Simulation summary

With DFT (r2SCAN), we obtain for the 193Ir Mössbauer spectrum of La3Mg3Ir2Pt (P-62m) a quadrupole splitting ΔE_Q of Ir of 2.53 mm/s, an electric field gradient V_zz at Ir of 16.4 ×10²¹ V/m² and an Ir quadrupolar asymmetry parameter η_Q of 0.00. With DFT (r2SCAN), we obtain for the 193Ir nuclear gamma resonance (NGR) spectrum of Zr3Ir2 (#164) a quadrupole splitting ΔE_Q of Ir of 0.20 mm/s, an electric field gradient V_zz at Ir of 1.27 ×10²¹ V/m² and an Ir quadrupolar asymmetry parameter η_Q of 0.00. With DFT (r2SCAN), we obtain for the 193Ir nuclear gamma resonance (NGR) spectrum of MoIr2Zn (#123) a quadrupole splitting ΔE_Q of Ir of 2.41 mm/s, an electric field gradient V_zz at Ir of 15.6 ×10²¹ V/m² and an Ir quadrupolar asymmetry parameter η_Q of 0.00. Calculations on the 197Au nuclear gamma resonance (NGR) spectrum of Pt5Cu2Au (#55) with DFT (r2SCAN) yield a quadrupole splitting ΔE_Q of Au of -0.87 mm/s, an electric field gradient V_zz at Au of -8.23 ×10²¹ V/m² and an Au quadrupolar asymmetry parameter η_Q of 0.00. With DFT (r2SCAN), we obtain for the 193Ir nuclear gamma resonance (NGR) spectrum of V2RuIr (#38) a quadrupole splitting ΔE_Q of Ir of -0.72 mm/s, an electric field gradient V_zz at Ir of -4.09 ×10²¹ V/m² and an Ir quadrupolar asymmetry parameter η_Q of 0.96. With r2SCAN+rVV10, we obtain for the 197Au Mössbauer spectrum of LaAuSb (P63/mmc) a quadrupole splitting ΔE_Q of Au of -0.70 mm/s, an electric field gradient V_zz at Au of -6.56 ×10²¹ V/m² and an Au quadrupolar asymmetry parameter η_Q of 0.00. Calculations on the 197Au nuclear gamma resonance (NGR) spectrum of Am2Pd3AuSi4 (#115) with DFT (r2SCAN) yield a quadrupole splitting ΔE_Q of Au of -0.33 mm/s, an electric field gradient V_zz at Au of -3.08 ×10²¹ V/m² and an Au quadrupolar asymmetry parameter η_Q of 0.00. Calculations on the 197Au nuclear gamma resonance (NGR) spectrum of BiAuOTe (#129) with DFT (r2SCAN) yield a quadrupole splitting ΔE_Q of Au of 0.21 mm/s, an electric field gradient V_zz at Au of 2.01 ×10²¹ V/m² and an Au quadrupolar asymmetry parameter η_Q of 0.00. With DFT (r2SCAN), we obtain for the 197Au nuclear gamma resonance (NGR) spectrum of V4AuC2S (#187) a quadrupole splitting ΔE_Q of Au of -1.97 mm/s, an electric field gradient V_zz at Au of -18.6 ×10²¹ V/m² and an Au quadrupolar asymmetry parameter η_Q of 0.00. With DFT (r2SCAN), we obtain for the 197Au nuclear gamma resonance (NGR) spectrum of CoAu2Sn4 (#12) a quadrupole splitting ΔE_Q of Au of -2.10 mm/s, an electric field gradient V_zz at Au of -19.5 ×10²¹ V/m² and an Au quadrupolar asymmetry parameter η_Q of 0.33. With DFT (r2SCAN), we obtain for the 193Ir nuclear gamma resonance (NGR) spectrum of Ca3Ir3Si8 (#216) a quadrupole splitting ΔE_Q of Ir of -0.82 mm/s, an electric field gradient V_zz at Ir of -5.23 ×10²¹ V/m² and an Ir quadrupolar asymmetry parameter η_Q of 0.36. With DFT (r2SCAN), we obtain for the 197Au nuclear gamma resonance (NGR) spectrum of Ca4AuIn (#11) a quadrupole splitting ΔE_Q of Au of 1.10 mm/s, an electric field gradient V_zz at Au of 10.4 ×10²¹ V/m² and an Au quadrupolar asymmetry parameter η_Q of 0.04. With DFT (r2SCAN), we obtain for the 197Au Mössbauer spectrum of YMg2Au2Ga2 (R-3m) a quadrupole splitting ΔE_Q of Au of 1.23 mm/s, an electric field gradient V_zz at Au of 11.6 ×10²¹ V/m² and an Au quadrupolar asymmetry parameter η_Q of 0.00. With DFT (r2SCAN), we obtain for the 193Ir nuclear gamma resonance (NGR) spectrum of BaIr2In8 (#12) a quadrupole splitting ΔE_Q of Ir of -0.40 mm/s, an electric field gradient V_zz at Ir of -2.39 ×10²¹ V/m² and an Ir quadrupolar asymmetry parameter η_Q of 0.70. Calculations on the 193Ir nuclear gamma resonance (NGR) spectrum of Ba8IrF2 (#12) with r2SCAN+rVV10 yield a quadrupole splitting ΔE_Q of Ir of 0.92 mm/s, an electric field gradient V_zz at Ir of 5.99 ×10²¹ V/m² and an Ir quadrupolar asymmetry parameter η_Q of 0.07. Calculations on the 193Ir nuclear gamma resonance (NGR) spectrum of Mg2Ir2Ge (#71) with DFT (r2SCAN) yield a quadrupole splitting ΔE_Q of Ir of -5.63 mm/s, an electric field gradient V_zz at Ir of -36.5 ×10²¹ V/m² and an Ir quadrupolar asymmetry parameter η_Q of 0.07. Calculations on the 193Ir nuclear gamma resonance (NGR) spectrum of ZrIrIn2 (#63) with DFT (r2SCAN) yield a quadrupole splitting ΔE_Q of Ir of 2.85 mm/s, an electric field gradient V_zz at Ir of 18.4 ×10²¹ V/m² and an Ir quadrupolar asymmetry parameter η_Q of 0.15. With DFT (r2SCAN), we obtain for the 197Au Mössbauer spectrum of Pd3Au (I4/mmm) a quadrupole splitting ΔE_Q of Au of 0.14 mm/s, an electric field gradient V_zz at Au of 1.30 ×10²¹ V/m² and an Au quadrupolar asymmetry parameter η_Q of 0.00. With DFT (r2SCAN), we obtain for the 197Au nuclear gamma resonance (NGR) spectrum of Ba2SrAu6 (#191) a quadrupole splitting ΔE_Q of Au of 2.85 mm/s, an electric field gradient V_zz at Au of 26.8 ×10²¹ V/m² and an Au quadrupolar asymmetry parameter η_Q of 0.12. Calculations on the 193Ir nuclear gamma resonance (NGR) spectrum of Zr3Nb2Ir3 (#193) with DFT (r2SCAN) yield a quadrupole splitting ΔE_Q of Ir of -0.53 mm/s, an electric field gradient V_zz at Ir of -3.04 ×10²¹ V/m² and an Ir quadrupolar asymmetry parameter η_Q of 0.88. With DFT (r2SCAN), we obtain for the 193Ir nuclear gamma resonance (NGR) spectrum of Na2IrCuH6 (#164) a quadrupole splitting ΔE_Q of Ir of 0.42 mm/s, an electric field gradient V_zz at Ir of 2.73 ×10²¹ V/m² and an Ir quadrupolar asymmetry parameter η_Q of 0.00. With DFT (r2SCAN), we obtain for the 193Ir nuclear gamma resonance (NGR) spectrum of Ti3IrN (#74) a quadrupole splitting ΔE_Q of Ir of -1.28 mm/s, an electric field gradient V_zz at Ir of -8.30 ×10²¹ V/m² and an Ir quadrupolar asymmetry parameter η_Q of 0.01. With DFT (r2SCAN), we obtain for the 193Ir nuclear gamma resonance (NGR) spectrum of K2Hg3IrO6 (#12) a quadrupole splitting ΔE_Q of Ir of -1.72 mm/s, an electric field gradient V_zz at Ir of -10.4 ×10²¹ V/m² and an Ir quadrupolar asymmetry parameter η_Q of 0.65. Calculations on the 193Ir nuclear gamma resonance (NGR) spectrum of HfTaCo2Ir2Zn2 (#115) with DFT (r2SCAN) yield a quadrupole splitting ΔE_Q of Ir of -0.24 mm/s, an electric field gradient V_zz at Ir of -1.49 ×10²¹ V/m² and an Ir quadrupolar asymmetry parameter η_Q of 0.47. With DFT (r2SCAN), we obtain for the 193Ir nuclear gamma resonance (NGR) spectrum of Zr3IrPt2Al3 (#189) a quadrupole splitting ΔE_Q of Ir of -2.10 mm/s, an electric field gradient V_zz at Ir of -13.6 ×10²¹ V/m² and an Ir quadrupolar asymmetry parameter η_Q of 0.00. Calculations on the 197Au nuclear gamma resonance (NGR) spectrum of LaYAu2Si2 (#164) with DFT (r2SCAN) yield a quadrupole splitting ΔE_Q of Au of 4.55 mm/s, an electric field gradient V_zz at Au of 42.9 ×10²¹ V/m² and an Au quadrupolar asymmetry parameter η_Q of 0.00. With DFT (r2SCAN), we obtain for the 197Au nuclear gamma resonance (NGR) spectrum of AgAu2Sn4 (#12) a quadrupole splitting ΔE_Q of Au of 0.80 mm/s, an electric field gradient V_zz at Au of 7.51 ×10²¹ V/m² and an Au quadrupolar asymmetry parameter η_Q of 0.05. Calculations on the 197Au Mössbauer spectrum of Pd4Ag3Au (I4/mmm) with DFT (r2SCAN) yield a quadrupole splitting ΔE_Q of Au of -0.52 mm/s, an electric field gradient V_zz at Au of -4.94 ×10²¹ V/m² and an Au quadrupolar asymmetry parameter η_Q of 0.00. With DFT (r2SCAN), we obtain for the 197Au nuclear gamma resonance (NGR) spectrum of CaAgAu4 (#216) a quadrupole splitting ΔE_Q of Au of -3.04 mm/s, an electric field gradient V_zz at Au of -28.7 ×10²¹ V/m² and an Au quadrupolar asymmetry parameter η_Q of 0.00. Calculations on the 193Ir nuclear gamma resonance (NGR) spectrum of ScIrSi (#189) with DFT (r2SCAN) yield a quadrupole splitting ΔE_Q of Ir of 2.32 mm/s, an electric field gradient V_zz at Ir of 15.0 ×10²¹ V/m² and an Ir quadrupolar asymmetry parameter η_Q of 0.04. Calculations on the 197Au nuclear gamma resonance (NGR) spectrum of YAu2Al5 (#71) with DFT (r2SCAN) yield a quadrupole splitting ΔE_Q of Au of -0.50 mm/s, an electric field gradient V_zz at Au of -4.52 ×10²¹ V/m² and an Au quadrupolar asymmetry parameter η_Q of 0.50. Calculations on the 197Au nuclear gamma resonance (NGR) spectrum of Ca2AuGa3Al4 (#115) with DFT (r2SCAN) yield a quadrupole splitting ΔE_Q of Au of -1.98 mm/s, an electric field gradient V_zz at Au of -18.6 ×10²¹ V/m² and an Au quadrupolar asymmetry parameter η_Q of 0.00.